First-principles data

| compound | space group | case | lab value | theory | remark | result |
|---|---|---|---|---|---|---|
| BaCaCO3F2 | P63/mmc | - | - | SevenNet-0 (machine-learned potential) | without LO-TO splitting | highest optical phonon frequency at Γ 1401 cm⁻¹ |
| Rb2LaScS4 | P-3m1 | on the lattice of Rb2YScS4 | - | HISS | - | calculated min. direct gap 3.619 eV |
| Sn3Si5 | R3m | on the lattice of Ge3Si5 | - | r2SCAN | - | mean NN distance 2.334 Å; mean bond length between the Sn site and its 4 nearest neighbours 2.513 Å |
| ordered Mg$_{0.4}$Hg$_{0.4}$Zn$_{0.2}$S | R3m, #160 | - | - | PBEsol | - | bulk modulus K 61 GPa |
| In2S3 | Imm2 | - | In2S3 (β, I41/amd): smallest direct gap 2.03 eV (300 K, optical) | HSE12 | - | calculated min. direct gap 2.277 eV |
| Hf$_{2}$V$_{3}$Pt | R-3m, #166 | - | - | r2SCAN | - | V/N 16 Å³/atom |
| MnNiO$_{2}$ | Cmmm, #65 | pressurized to 4 GPa | - | HSE06 | - | V/N 10 Å³/atom |
| ordered Mg$_{0.2}$Cd$_{0.2}$Zn$_{0.6}$Te | Imm2, #44 | - | - | r2SCAN | - | calculated min. direct gap 1.754 eV |